* substrate-free HfO2 film 5 cation layers thick, cut parallel to the (111) plane of the non-polar Pbcn crystal, indexed with a = 4.9 Å, b = 5.7 Å, c = 5.2 Å, clean slab biaxially strained by +1.5%: r2SCAN+rVV10 (remark: not checked against measurements) mean surface M–(μ_2-O) bond distance 1.97 Å, avg. Bader charge of surface O (CN = 2) -1.26 e, mean surface M–(μ_3-O) bond distance 2.14 Å, avg. Bader charge of surface O (CN = 3) -1.35 e
* a free-standing (001) film of 5 cation layers cut from tetragonal (P42/nmc) Hf0.5Zr0.5O2, indexed on a 3.6 × 3.6 × 5.2 Å cell, Hf and Zr in alternate planes, bare: r2SCAN+rVV10 (remark: not checked against measurements) mean surface M–(μ_2-O) bond distance 2.02 Å, avg. Bader charge of surface O (CN = 2) -1.27 e, mean surface M–(μ_4-O) bond distance 2.25 Å, avg. Bader charge of surface O (CN = 4) -1.33 e
* antipolar o-ZrO2 (210) film (Pbca, freestanding, 8 cation layers thick), Miller indices referred to a 10.1 × 5.3 × 5.1 Å cell, clean surface: r2SCAN+rVV10 (remark: not checked against measurements) mean surface M–(μ_2-O) bond distance 2.00 Å, avg. Bader charge of surface O (CN = 2) -1.25 e, mean surface M–(μ_3-O) bond distance 2.12 Å, avg. Bader charge of surface O (CN = 3) -1.32 e
* I41/amd TiO2 (anatase) as a freestanding (101) slab 4 cation layers thick, after in-plane lattice relaxation, areas referred to the as-cut slab, bare surfaces: r2SCAN+rVV10 (remark: not checked against measurements) mean surface M–(μ_2-O) bond distance 1.83 Å, avg. Bader charge of surface O (CN = 2) -1.03 e, mean surface M–(μ_3-O) bond distance 1.96 Å, avg. Bader charge of surface O (CN = 3) -1.21 e
* freestanding Al2O3 thin film with (010) surfaces and 12 cation layers derived from the bulk θ structure (C2/m), Miller indices referred to a 11.8 × 2.9 × 5.6 Å cell, clean surface: r2SCAN+rVV10 (remark: not checked against measurements) mean cation–O bond length for 2-coordinate O on the higher-vacuum-level side 1.70 Å, mean net atomic charge from Bader analysis for oxygen bonded to 2 cations at the surface with the higher vacuum energy level -1.63 e, mean cation–O bond length for 3-coordinate O on the higher-vacuum-level side 1.84 Å, mean net atomic charge from Bader analysis for oxygen bonded to 3 cations at the surface with the higher vacuum energy level -1.66 e